First-principles data

At the transition-state theory on optB88-vdW//r2SCAN+rVV10 level, the reaction O-[C3H9Si]* + MoO2Cl2 → O-MoO2Cl* + [C3H9Si]Cl at a full inhibitor layer of hexamethyldisilazane (bound by SiMe3(NHSiMe3) + H* → SiC3H9* + SiC3H11N; 2.8 per nm²), less one molecule per cell, on amorphous SiO$_{2}$ surface with an OH density of 4.1 nm⁻² (1.45 nm² cell, gas at 10 Pa) (remark: not checked against measurements; one patch of a glass that a learned potential made; the slab has a lower form; with estimated vibrations) shows a decadic logarithm of the rate coefficient in s⁻¹ for reaction out of the adsorbed state at 400 °C of 1.2.